Calculated properties

ZrRh4Zn2Ga (space group P4/mmm, tetragonal) was studied in r2SCAN, where its bare conduction-electron plasma energy Ep equals 3.84 eV, its position of the lowest plasmon resonance equals 13.92 eV, its total solar absorptance of an opaque surface equals 47 %, its T_vis of a 10 nm film equals 20 %, its spectral width of the indefinite-permittivity range equals 0.00 eV and its mean imaginary part of the interband dielectric function from 800 to 2500 nm equals 24. Within r2SCAN, Sr2MgPd2 (space group C2/m, monoclinic) is found to have a bare conduction-electron plasma energy Ep of 3.17 eV, a minimum unscreened plasma energy over polarizations of 2.93 eV, a position of the lowest plasmon resonance of 6.58 eV, a −Re(ε)/Im(ε) at a wavelength of 633 nm of 0.56, a total solar absorptance of an opaque surface of 40 % and a T_vis of a 10 nm film of 42 %. Within r2SCAN, Pt5ZnAs (space group P4/mmm, tetragonal) is found to have a bare conduction-electron plasma energy Ep of 4.31 eV, a position of the lowest plasmon resonance of 21.39 eV, a −Re(ε)/Im(ε) at a wavelength of 633 nm of 0.24, a total solar absorptance of an opaque surface of 35 %, a T_vis of a 10 nm film of 13 % and a spectral width of the indefinite-permittivity range of 0.00 eV. CaCu2Au4 (space group I4/mmm, tetragonal) was studied in r2SCAN, where its bare conduction-electron plasma energy Ep equals 5.93 eV, its minimum unscreened plasma energy over polarizations equals 5.53 eV, its −Re(ε)/Im(ε) at a wavelength of 633 nm equals 0.82, its total solar absorptance of an opaque surface equals 32 %, its T_vis of a 10 nm film equals 32 % and its spectral width of the indefinite-permittivity range equals 0.00 eV. Within r2SCAN, TiPdPtZn (space group I-4m2) is found to have a bare conduction-electron plasma energy Ep of 1.70 eV, a minimum unscreened plasma energy over polarizations of 1.55 eV, a position of the lowest plasmon resonance of 12.88 eV, a total solar absorptance of an opaque surface of 45 %, a T_vis of a 10 nm film of 18 % and a spectral width of the indefinite-permittivity range of 0.00 eV. CaLaRh4Sn2 (space group P-6m2) was studied in r2SCAN, where its bare conduction-electron plasma energy Ep equals 3.89 eV, its minimum unscreened plasma energy over polarizations equals 2.67 eV, its position of the lowest plasmon resonance equals 12.26 eV, its −Re(ε)/Im(ε) at a wavelength of 633 nm equals 0.26, its total solar absorptance of an opaque surface equals 41 % and its T_vis of a 10 nm film equals 29 %. InGa2Te4 (space group P-42m, tetragonal) was studied in r2SCAN+rVV10, where its bare conduction-electron plasma energy Ep equals 3.17 eV, its minimum unscreened plasma energy over polarizations equals 2.25 eV, its position of the lowest plasmon resonance equals 1.08 eV, its width Δ(ħω) of the transparency band above the plasmon equals 0.02 eV, its total solar absorptance of an opaque surface equals 67 % and its T_vis of a 10 nm film equals 54 %. ZrCoRhIn (space group F-43m) was studied in r2SCAN, where its bare conduction-electron plasma energy Ep equals 3.33 eV, its position of the lowest plasmon resonance equals 14.02 eV, its total solar absorptance of an opaque surface equals 51 %, its T_vis of a 10 nm film equals 21 % and its mean imaginary part of the interband dielectric function from 800 to 2500 nm equals 21. LaNi2GeAs (space group P4/nmm, tetragonal) was studied in r2SCAN, where its bare conduction-electron plasma energy Ep equals 4.39 eV, its minimum unscreened plasma energy over polarizations equals 3.68 eV, its position of the lowest plasmon resonance equals 15.51 eV, its total solar absorptance of an opaque surface equals 47 %, its T_vis of a 10 nm film equals 34 % and its spectral width of the indefinite-permittivity range equals 0.00 eV. Mg8Zn2In (space group Immm) was studied in r2SCAN, where its bare conduction-electron plasma energy Ep equals 5.92 eV, its minimum unscreened plasma energy over polarizations equals 5.74 eV, its position of the lowest plasmon resonance equals 11.29 eV, its −Re(ε)/Im(ε) at a wavelength of 633 nm equals 1.2, its total solar absorptance of an opaque surface equals 21 % and its T_vis of a 10 nm film equals 14 %. Within r2SCAN, Zr2CBi (space group P63/mmc, hexagonal) is found to have a bare conduction-electron plasma energy Ep of 5.45 eV, a minimum unscreened plasma energy over polarizations of 3.46 eV, a position of the lowest plasmon resonance of 16.99 eV, a −Re(ε)/Im(ε) at a wavelength of 633 nm of 0.09, a total solar absorptance of an opaque surface of 41 % and a T_vis of a 10 nm film of 30 %. Within r2SCAN, beta-V2N (space group P-31m) is found to have a bare conduction-electron plasma energy Ep of 3.52 eV, a minimum unscreened plasma energy over polarizations of 3.26 eV, a position of the lowest plasmon resonance of 13.94 eV, a total solar absorptance of an opaque surface of 40 %, a T_vis of a 10 nm film of 15 % and a spectral width of the indefinite-permittivity range of 0.00 eV. Within r2SCAN+rVV10, In4As3S (space group I-42m) is found to have a bare conduction-electron plasma energy Ep of 3.38 eV, a minimum unscreened plasma energy over polarizations of 3.15 eV, a position of the lowest plasmon resonance of 1.23 eV, a width Δ(ħω) of the transparency band above the plasmon of 1.00 eV, a total solar absorptance of an opaque surface of 66 % and a T_vis of a 10 nm film of 70 %. Ca2Pd3AlSi4 (space group P-4m2, tetragonal) was studied in r2SCAN, where its bare conduction-electron plasma energy Ep equals 5.11 eV, its minimum unscreened plasma energy over polarizations equals 3.86 eV, its position of the lowest plasmon resonance equals 15.69 eV, its −Re(ε)/Im(ε) at a wavelength of 633 nm equals 0.72, its total solar absorptance of an opaque surface equals 38 % and its T_vis of a 10 nm film equals 45 %. Within r2SCAN, LaAu3In (space group Cmcm, orthorhombic) is found to have a bare conduction-electron plasma energy Ep of 4.76 eV, a minimum unscreened plasma energy over polarizations of 4.37 eV, a position of the lowest plasmon resonance of 11.43 eV, a −Re(ε)/Im(ε) at a wavelength of 633 nm of 0.80, a total solar absorptance of an opaque surface of 32 % and a T_vis of a 10 nm film of 31 %. Within r2SCAN, MgIrB (space group P-6m2, hexagonal) is found to have a bare conduction-electron plasma energy Ep of 7.02 eV, a minimum unscreened plasma energy over polarizations of 6.61 eV, a position of the lowest plasmon resonance of 2.20 eV, an interband threshold energy Eib of 0.48 eV, a width Δ(ħω) of the transparency band above the plasmon of 0.00 eV and a −Re(ε)/Im(ε) at a wavelength of 633 nm of 1.6.